Q: What does SCAN+rVV10 give for half-Heusler TiIrAs (space group F-43m)?
A: The direction-averaged hole mass m<sub>h</sub> (harmonic mean) is 0.372 m_0.

Task: estimate the DFT-r2SCAN result for rhombohedral Cd<sub>2</sub>ScIn<sub>3</sub>O<sub>8</sub> (space group R-3m).
Answer: direction-averaged hole mass m<sub>h</sub> (harmonic mean) 1.388 m_0, frequency of the highest optical mode at Γ in the computed cell 608.4 cm^-1 and energy relative to the composition-weighted average of CdIn<sub>2</sub>O<sub>4</sub> and CdSc<sub>2</sub>O<sub>4</sub> in their Fd-3m forms 17.35 meV per atom

Task: estimate the DFT-r2SCAN result for orthorhombic Al<sub>2</sub>NP (space group Pmn2<sub>1</sub>) (remark: doubtful).
Answer: direction-averaged hole mass m<sub>h</sub> (harmonic mean) 0.411 m_0

Q: What does r2SCAN+D4 give for tetragonal Li<sub>2</sub>RaSiS<sub>4</sub> (space group I-42m)?
A: The direction-averaged hole mass m<sub>h</sub> (harmonic mean) is 1.079 m_0.

Task: estimate the DFT-r2SCAN result for monoclinic Zn<sub>6</sub>S<sub>5</sub>O (space group Pm).
Answer: direction-averaged hole mass m<sub>h</sub> (harmonic mean) 0.491 m_0, frequency of the highest optical mode at Γ in the computed cell 456.2 cm^-1 and energy relative to the composition-weighted average of ZnO and ZnS in their R3m forms 62.37 meV per atom

Task: estimate the DFT-PBEsol result for tetragonal InGe<sub>2</sub>NbO<sub>8</sub> (space group I-4m2) (remark: doubtful).
Answer: direction-averaged hole mass m<sub>h</sub> (harmonic mean) 2.771 m_0

Task: estimate the AM05 result for tetragonal Cd<sub>4</sub>ZnTe<sub>5</sub> (space group I-4m2).
Answer: direction-averaged hole mass m<sub>h</sub> (harmonic mean) 0.168 m_0

Q: What does DFT-r2SCAN give for tetragonal Ba<sub>4</sub>ZnO<sub>5</sub> (space group I4)?
A: The direction-averaged hole mass m<sub>h</sub> (harmonic mean) is 1.560 m_0.

Task: estimate the optB88-vdW+U result for orthorhombic BeZn<sub>4</sub>Se<sub>3</sub>Te<sub>2</sub> (space group Imm2).
Answer: direction-averaged hole mass m<sub>h</sub> (harmonic mean) 0.289 m_0

Q: What does DFT-PBEsol give for BaSr3AsSe2I (space group Pm)?
A: The direction-averaged hole mass m<sub>h</sub> (harmonic mean) is 0.398 m_0, the arithmetic mean of the Voigt and Reuss shear moduli is 22.34 GPa, the E<sub>VRH</sub> is 55.93 GPa, the frequency of the highest optical mode at Γ in the computed cell is 158.5 cm^-1, the energy relative to the composition-weighted average of Ba<sub>4</sub>AsSe<sub>2</sub>I and Sr<sub>4</sub>AsSe<sub>2</sub>I in their P2/m forms is 6.750 meV per atom and the Hill-averaged Poisson ratio is 0.252.

Task: estimate the DFT-PBEsol result for MgAg2GeS4 (space group I-4).
Answer: direction-averaged hole mass m<sub>h</sub> (harmonic mean) 0.586 m_0, arithmetic mean of the Voigt and Reuss shear moduli 17.14 GPa, E<sub>VRH</sub> 47.26 GPa, single-crystal elastic constant C11 79.03 GPa and single-crystal elastic constant C12 58.13 GPa

Task: estimate the DFT (LDA) result for monoclinic Y<sub>4</sub>Te<sub>3</sub>Se<sub>3</sub>S (space group C2) (remark: doubtful).
Answer: direction-averaged hole mass m<sub>h</sub> (harmonic mean) 0.342 m_0

Task: estimate the DFT (LDA) result for ScGa2AlN4 (space group P-4m2).
Answer: direction-averaged hole mass m<sub>h</sub> (harmonic mean) 0.920 m_0

Q: What does r2SCAN+SOC give for monoclinic Rb<sub>2</sub>ThSnS<sub>4</sub> (space group P2/m) (remark: doubtful)?
A: The direction-averaged hole mass m<sub>h</sub> (harmonic mean) is 0.561 m_0.

Task: estimate the DFT-r2SCAN result for trigonal CaZn<sub>2</sub>S<sub>2</sub>Te (space group P3m1).
Answer: direction-averaged hole mass m<sub>h</sub> (harmonic mean) 0.334 m_0

Task: estimate the TM result for monoclinic TlMgInI<sub>2</sub>Br<sub>4</sub> (space group C2).
Answer: direction-averaged hole mass m<sub>h</sub> (harmonic mean) 0.856 m_0